Simulation summary

Compound & Symmetry & Case & Method & Remark & Result \\
\hline
4H-silicon carbide & P63mc & interstitial hydrogen complexed with an arsenic dopant on a silicon site, 4H, Si(k) site, q = +1, S = 1/2, approx. Cs symmetry & r2SCAN on HSE06 geometries & this charge is never the stable one & total spin-up minus spin-down population of the As atoms 0.37 electrons; total spin-up minus spin-down population of the C atoms 0.36 electrons; total spin-up minus spin-down population of the H atoms 0.12 electrons; total spin-up minus spin-down population of the Si atoms 0.16 electrons \\
alpha-quartz SiO2 & P3221 & As on Si's site next to interstitial F, charge +1, spin 1/2, about C1 symmetry & HSE06 & - & total spin-up minus spin-down population of the As atoms 0.00 electrons; total spin-up minus spin-down population of the F atoms 0.54 electrons; total spin-up minus spin-down population of the O atoms 0.47 electrons; total spin-up minus spin-down population of the Si atoms 0.00 electrons \\
silicon (Si) & - & interstitial nitrogen complexed with a substitutional arsenic dopant, charge state +1, total spin 1/2, approximate point group C1 & HSE06 & this charge is never the stable one & total spin-up minus spin-down population of the As atoms 0.01 electrons; total spin-up minus spin-down population of the N atoms 0.02 electrons; total spin-up minus spin-down population of the Si atoms 0.97 electrons \\
diamond (carbon) & - & arsenic–vacancy pair, charge state +1, total spin 1, approximate point group D3d & PBEsol on HSE06 geometries & - & total spin-up minus spin-down population of the As atoms 0.03 electrons; total spin-up minus spin-down population of the C atoms 1.98 electrons \\
zinc-blende GaAs & F-43m & interstitial C, charge 0, spin 1, about Cs symmetry & DD-PBE0 on HSE06 geometries & - & total spin-up minus spin-down population of the As atoms 0.97 electrons; total spin-up minus spin-down population of the C atoms 0.74 electrons; total spin-up minus spin-down population of the Ga atoms 0.29 electrons \\
baddeleyite-type hafnium oxide & - & arsenic dopant on a hafnium site, charge state -2, total spin 1/2, approximate point group C1 & DD-PBE0 on HSE06 geometries & this charge is never the stable one & total spin-up minus spin-down population of the As atoms 0.61 electrons; total spin-up minus spin-down population of the Hf atoms 0.06 electrons; total spin-up minus spin-down population of the O atoms 0.33 electrons \\
gallium nitride (GaN) & - & vacancy on the gallium sublattice complexed with an arsenic dopant on a nitrogen site, net charge -2, electron spin 1/2, roughly Cs local symmetry & DD-PBE0 on HSE06 geometries & - & total spin-up minus spin-down population of the As atoms 0.34 electrons; total spin-up minus spin-down population of the Ga atoms 0.16 electrons; total spin-up minus spin-down population of the N atoms 0.50 electrons \\